Simulation summary

compound	space group	theory	result
Zr2Cu4GaAl	P-3m1	r2SCAN	L* value 77; a* value -1; CIELAB yellow-blue coordinate b* 1; colour coordinate C* (CIELAB) 1
cubic Ni4N	-	r2SCAN	plasma energy 3.74 eV; root mean square (RMS) electron velocity on the Fermi surface 2.51 ×10⁵ m/s; ρ_0λ product 9.57 ×10⁻¹⁶ Ω m²; spin polarization P of the electric current 2 %
Tl4OSe	No. 11	r2SCAN+rVV10	calculated E_g 0.15 eV
ordered In0.8Ga0.2Br	No. 87	r2SCAN+rVV10	enthalpy of formation -0.63 eV per atom